DFT results

Within r2SCAN+rVV10, SiH2(NEt2)2 adsorbed on a free monolayer of WS2 (coverage 0.72 per nm², intact) is found to have a closest-contact distance between adsorbate H and surface S atoms not bonded to each other of 2.85 Å and a maximum change in Si–N bond length upon adsorption of 0.019 Å.